DFT results

Crystal & Symmetry & Case & Functional & Remark & Result \\
\hline
silicon-I & - & Mo_Si, in its lowest form at each charge & DFT (r2SCAN) & - & algebraically smallest eigenvalue of Pij, the elastic dipole tensor, in the -1 charge state with EF at the valence-band edge (positive if the crystal expands) 1.5 eV; middle of the three eigenvalues of the elastic dipole P, charge state q = -1, Fermi level pinned at the VBM, P > 0 for expansion 1.5 eV; largest elastic dipole eigenvalue at charge -1, Fermi energy at the valence-band maximum (positive if the lattice expands) 4.0 eV \\
bixbyite indium(III) oxide & - & (O_i–Si_In) defect complex, in its lowest form at each charge & DD-r2SCAN & the supercell may bias an open shell's anisotropy; not checked against measurements & algebraically smallest eigenvalue of Pij, the elastic dipole tensor, in the +2 charge state with EF at the valence-band edge (positive if the crystal expands) -10.6 eV; middle of the three eigenvalues of the elastic dipole P, charge state q = +2, Fermi level pinned at the VBM, P > 0 for expansion -4.1 eV; largest elastic dipole eigenvalue at charge +2, Fermi energy at the valence-band maximum (positive if the lattice expands) 4.2 eV \\
β-silicon nitride & - & (V_N–Si_N) defect complex, in its lowest form at each charge & DFT (r2SCAN) & the supercell may bias an open shell's anisotropy; not checked against measurements & algebraically smallest eigenvalue of Pij, the elastic dipole tensor, in the +1 charge state with EF at the valence-band edge (positive if the crystal expands) 5.1 eV; middle of the three eigenvalues of the elastic dipole P, charge state q = +1, Fermi level pinned at the VBM, P > 0 for expansion 18.3 eV; largest elastic dipole eigenvalue at charge +1, Fermi energy at the valence-band maximum (positive if the lattice expands) 25.6 eV \\
zinc-blende indium phosphide & F-43m, #216 & P_i, in its lowest form at each charge & hybrid DFT (HSE06) & - & algebraically smallest eigenvalue of Pij, the elastic dipole tensor, in the -1 charge state with EF at the valence-band edge (positive if the crystal expands) 6.7 eV; middle of the three eigenvalues of the elastic dipole P, charge state q = -1, Fermi level pinned at the VBM, P > 0 for expansion 9.8 eV; largest elastic dipole eigenvalue at charge -1, Fermi energy at the valence-band maximum (positive if the lattice expands) 13.4 eV \\
wurtzite aluminum nitride & - & (B_Al–B_Al) defect complex, in its lowest form at each charge & DFT (r2SCAN) & not checked against measurements & algebraically smallest eigenvalue of Pij, the elastic dipole tensor, in the +1 charge state with EF at the valence-band edge (positive if the crystal expands) -26.8 eV; middle of the three eigenvalues of the elastic dipole P, charge state q = +1, Fermi level pinned at the VBM, P > 0 for expansion -19.5 eV; largest elastic dipole eigenvalue at charge +1, Fermi energy at the valence-band maximum (positive if the lattice expands) -11.3 eV \\
fcc iridium & Fm-3m, #225 & (V_Ir–Zn_Ir) defect complex, in the lowest form on its migration path & RPBE & the same calculation in PBEsol missed its lab check & lowest principal elastic dipole moment (positive sign: defect expands the lattice) -11.5 eV; median of the three elastic dipole tensor eigenvalues (positive when the crystal tends to expand) -11.3 eV; maximum eigenvalue of the elastic dipole tensor Pij (positive = expansive) -9.6 eV \\
θ-tantalum nitride & - & Pd_Ta & DFT (r2SCAN) & not checked against measurements & lowest principal elastic dipole moment (positive sign: defect expands the lattice) -4.2 eV; median of the three elastic dipole tensor eigenvalues (positive when the crystal tends to expand) 5.5 eV; maximum eigenvalue of the elastic dipole tensor Pij (positive = expansive) 5.5 eV \\
HZO & Pc, #7 & (N_O–Al_Zr) defect complex, an ordered alloy, in its lowest form at each charge & DD-r2SCAN & the supercell may bias an open shell's anisotropy; not checked against measurements & algebraically smallest eigenvalue of Pij, the elastic dipole tensor, in the +3 charge state with EF at the valence-band edge (positive if the crystal expands) -2.7 eV; middle of the three eigenvalues of the elastic dipole P, charge state q = +3, Fermi level pinned at the VBM, P > 0 for expansion 0.6 eV; largest elastic dipole eigenvalue at charge +3, Fermi energy at the valence-band maximum (positive if the lattice expands) 7.0 eV \\
monoclinic hafnia & - & (Mg_Hf–C_O) defect complex, in its lowest form at each charge & DD-r2SCAN & the supercell may bias an open shell's anisotropy; not checked against measurements & algebraically smallest eigenvalue of Pij, the elastic dipole tensor, in the +1 charge state with EF at the valence-band edge (positive if the crystal expands) -7.9 eV; middle of the three eigenvalues of the elastic dipole P, charge state q = +1, Fermi level pinned at the VBM, P > 0 for expansion -5.6 eV; largest elastic dipole eigenvalue at charge +1, Fermi energy at the valence-band maximum (positive if the lattice expands) 7.5 eV \\
hexagonal gallium nitride & - & (V_Ga–Sc_Ga) defect complex, in the lowest form on its migration path & hybrid DFT (HSE06) & a rival form or path lies close; not checked against measurements & algebraically smallest eigenvalue of Pij, the elastic dipole tensor, in the -3 charge state with EF at the valence-band edge (positive if the crystal expands) 9.4 eV; middle of the three eigenvalues of the elastic dipole P, charge state q = -3, Fermi level pinned at the VBM, P > 0 for expansion 13.6 eV; largest elastic dipole eigenvalue at charge -3, Fermi energy at the valence-band maximum (positive if the lattice expands) 13.8 eV \\
carbon & Fd-3m, #227 & Be_C, in its lowest form at each charge & DFT (r2SCAN) & - & algebraically smallest eigenvalue of Pij, the elastic dipole tensor, in the -1 charge state with EF at the valence-band edge (positive if the crystal expands) 6.6 eV; middle of the three eigenvalues of the elastic dipole P, charge state q = -1, Fermi level pinned at the VBM, P > 0 for expansion 14.1 eV; largest elastic dipole eigenvalue at charge -1, Fermi energy at the valence-band maximum (positive if the lattice expands) 14.1 eV \\
3C-silicon carbide & - & (O_C–O_C) defect complex, in its lowest form at each charge & hybrid DFT (HSE06) & not checked against measurements & algebraically smallest eigenvalue of Pij, the elastic dipole tensor, in the +2 charge state with EF at the valence-band edge (positive if the crystal expands) -16.9 eV; middle of the three eigenvalues of the elastic dipole P, charge state q = +2, Fermi level pinned at the VBM, P > 0 for expansion -5.5 eV; largest elastic dipole eigenvalue at charge +2, Fermi energy at the valence-band maximum (positive if the lattice expands) 27.2 eV \\
beta-gallium(III) oxide & - & (H_i–C_O) defect complex, in its lowest form at each charge & DD-r2SCAN & not checked against measurements & algebraically smallest eigenvalue of Pij, the elastic dipole tensor, in the +3 charge state with EF at the valence-band edge (positive if the crystal expands) -0.1 eV; middle of the three eigenvalues of the elastic dipole P, charge state q = +3, Fermi level pinned at the VBM, P > 0 for expansion 12.5 eV; largest elastic dipole eigenvalue at charge +3, Fermi energy at the valence-band maximum (positive if the lattice expands) 23.1 eV \\
rock-salt titanium carbide & - & (V_C–N_C) defect complex, in the lowest form on its migration path & DFT (r2SCAN) & a rival form or path lies close; not checked against measurements & lowest principal elastic dipole moment (positive sign: defect expands the lattice) -1.4 eV; median of the three elastic dipole tensor eigenvalues (positive when the crystal tends to expand) -1.2 eV; maximum eigenvalue of the elastic dipole tensor Pij (positive = expansive) -1.2 eV \\
wurtzite BeO & P63mc & vacancy of Be next to a vacancy of O, in its lowest form at each charge & DFT (r2SCAN) & not checked against measurements & algebraically smallest eigenvalue of Pij, the elastic dipole tensor, in the -1 charge state with EF at the valence-band edge (positive if the crystal expands) -0.9 eV; middle of the three eigenvalues of the elastic dipole P, charge state q = -1, Fermi level pinned at the VBM, P > 0 for expansion 5.8 eV; largest elastic dipole eigenvalue at charge -1, Fermi energy at the valence-band maximum (positive if the lattice expands) 6.1 eV \\
cubic gallium arsenide & - & (V_As–N_As) defect complex, in the lowest form on its migration path & hybrid DFT (HSE06) & a rival form or path lies close; the same calculation in r2SCAN missed its lab check & algebraically smallest eigenvalue of Pij, the elastic dipole tensor, in the +1 charge state with EF at the valence-band edge (positive if the crystal expands) -24.6 eV; middle of the three eigenvalues of the elastic dipole P, charge state q = +1, Fermi level pinned at the VBM, P > 0 for expansion -14.7 eV; largest elastic dipole eigenvalue at charge +1, Fermi energy at the valence-band maximum (positive if the lattice expands) -9.5 eV \\
α-quartz silica & P3221, #154 & Sb_Si, in its lowest form at each charge & DD-r2SCAN & not checked against measurements & algebraically smallest eigenvalue of Pij, the elastic dipole tensor, in the +1 charge state with EF at the valence-band edge (positive if the crystal expands) -2.0 eV; middle of the three eigenvalues of the elastic dipole P, charge state q = +1, Fermi level pinned at the VBM, P > 0 for expansion 1.5 eV; largest elastic dipole eigenvalue at charge +1, Fermi energy at the valence-band maximum (positive if the lattice expands) 2.5 eV \\
disilicon dinitride oxide & Cmc21, #36 & As_i, in the lowest form on its migration path & DFT (r2SCAN) & a rival form or path lies close; not checked against measurements & algebraically smallest eigenvalue of Pij, the elastic dipole tensor, in the -1 charge state with EF at the valence-band edge (positive if the crystal expands) 3.8 eV; middle of the three eigenvalues of the elastic dipole P, charge state q = -1, Fermi level pinned at the VBM, P > 0 for expansion 6.3 eV; largest elastic dipole eigenvalue at charge -1, Fermi energy at the valence-band maximum (positive if the lattice expands) 28.0 eV \\
zinc-blende gallium phosphide & F-43m, #216 & B_i, in the lowest form on its migration path & DFT (PBEsol) & not checked against measurements & algebraically smallest eigenvalue of Pij, the elastic dipole tensor, in the +1 charge state with EF at the valence-band edge (positive if the crystal expands) 1.0 eV; middle of the three eigenvalues of the elastic dipole P, charge state q = +1, Fermi level pinned at the VBM, P > 0 for expansion 7.6 eV; largest elastic dipole eigenvalue at charge +1, Fermi energy at the valence-band maximum (positive if the lattice expands) 16.5 eV \\
diamond-cubic germanium & - & (H_i–P_Ge) defect complex, in its lowest form at each charge & DD-r2SCAN & - & lowest eigenvalue of the elastic dipole tensor in charge state 0 (positive for lattice expansion) -0.5 eV; intermediate eigenvalue of the elastic dipole tensor in charge state 0 (positive for lattice expansion) -0.5 eV; largest principal value of the elastic dipole tensor in charge state 0 (positive for lattice expansion) 4.6 eV \\
α-titanium & - & Cu_Ti & DFT (r2SCAN) & the same calculation in PBEsol missed its lab check & lowest principal elastic dipole moment (positive sign: defect expands the lattice) -4.9 eV; median of the three elastic dipole tensor eigenvalues (positive when the crystal tends to expand) -4.9 eV; maximum eigenvalue of the elastic dipole tensor Pij (positive = expansive) -4.4 eV \\
MnP-type nickel monosilicide & Pnma, #62 & (V_Ni–Ge_Ni) defect complex, in the lowest form on its migration path & RPBE & a rival form or path lies close; not checked against measurements & lowest principal elastic dipole moment (positive sign: defect expands the lattice) 1.6 eV; median of the three elastic dipole tensor eigenvalues (positive when the crystal tends to expand) 2.5 eV; maximum eigenvalue of the elastic dipole tensor Pij (positive = expansive) 6.6 eV \\
zinc-blende SiGe & - & (Sb_Si–P_Ge) defect complex, an ordered alloy, in its lowest form at each charge & DD-r2SCAN & not checked against measurements & algebraically smallest eigenvalue of Pij, the elastic dipole tensor, in the +1 charge state with EF at the valence-band edge (positive if the crystal expands) 2.7 eV; middle of the three eigenvalues of the elastic dipole P, charge state q = +1, Fermi level pinned at the VBM, P > 0 for expansion 2.7 eV; largest elastic dipole eigenvalue at charge +1, Fermi energy at the valence-band maximum (positive if the lattice expands) 11.4 eV \\
CuAu-I ordered InGaAs2 & P-4m2, #115 & Ga_As, an ordered alloy, in its lowest form at each charge & hybrid DFT (HSE06) & not checked against measurements & lowest eigenvalue of the elastic dipole tensor in charge state 0 (positive for lattice expansion) -9.8 eV; intermediate eigenvalue of the elastic dipole tensor in charge state 0 (positive for lattice expansion) 5.5 eV; largest principal value of the elastic dipole tensor in charge state 0 (positive for lattice expansion) 6.8 eV \\